DFT results

## Na₂LiInBr₆ (R3)
PBEsol results
CBM effective mass: 0.60 m_0

## SrIn₂I₄ (C2/m), -2.4% biaxial strain in the (010) plane
r2SCAN50 results
computed bandgap energy: 4.68 eV

## TiAl3-type VPd₃, +2% biaxial strain in the (001) plane, other dimensions held
r2SCAN results
mean density of states in a window of roughly ±0.2 eV centred on EF: 0.929 states/eV per atom
average vF: 3.096 10⁵ m/s
spin polarisation near the Fermi level: 35.91 %
highest spin magnetic moment among all atomic sites: 1.850 μ_B
strain energy Es: 11.84 meV atom⁻¹
average in-plane normal stress (+ tensile, − compressive): 6.055 GPa

## Ta₂Nb₂CN (P-3m1)
PET-MAD-S 1.6 (machine-learned potential) results
Hill shear modulus: 74.66 GPa
Young's modulus (Voigt–Reuss–Hill average): 202.0 GPa
C11: 373.8 GPa
C12: 134.8 GPa
C13: 164.3 GPa
C33: 391.4 GPa

## h-BN (P63/mmc), +4.5% shear strain between [1-100] and [0001]
r2SCAN+rVV10 results
lowest optical-branch frequency at the BZ center (negative for an imaginary mode): 49.95 cm⁻¹

## ordered Sc₃ZnAl₁.₅In₀.₅ (I4mm)
PET-MAD-S 1.6 (machine-learned potential) results
K0: 73 GPa

## Ti₃FeRh₂ (P4/mmm)
PBEsol results
mean atomic volume: 13.8 Å^3/atom

## GaSeI (C2/m)
rVV10 results
mean atomic volume: 31.9 Å^3/atom

## HgZnS2 (Pna21)
LDA results
CBM effective mass: 0.06 m_0

## NiAs-type PtSn
WC results
mean density of states in a window of roughly ±0.2 eV centred on EF: 0.377 states/eV per atom
average vF: 9.458 10⁵ m/s

## SnGe (P-3m1), +0.8% biaxial strain in the (0001) plane
r2SCAN results
relative change in the (0001) interplanar spacing: -0.409 %

## ZrTaGa (P4/nmm)
WC results
mean density of states in a window of roughly ±0.2 eV centred on EF: 0.818 states/eV per atom

## ordered Ge₀.₁₂₅Si₀.₈₇₅ (P-4m2), -4.5% uniaxial strain along [001]
Tersoff (force field) results
strain energy Es: 11.94 meV atom⁻¹
axial stress under uniaxial loading (tensile positive): -4.018 GPa

## CaCuN (P42/mmc)
r2SCAN results
remark: without LO-TO splitting
highest optical phonon frequency at Γ: 736 cm⁻¹

## ordered TcAs₁.₅P₂.₅ (P1)
PBEsol results
K0: 141 GPa

## LaLiBi2 (P4/nmm), on the lattice of LaPdBi2
PBEsol results
lowest optical-branch frequency at the BZ center (negative for an imaginary mode): 49.35 cm⁻¹